Simulation summary

Task: estimate the AM05 result for Sr3Hf2TiPt6 in Cmmm (remark: doubtful: it includes the strain energy of another functional's geometry).
Answer: energy of mixing from SrHfPt2 and SrTiPt2 in the P4/mmm structure 4.081 meV/atom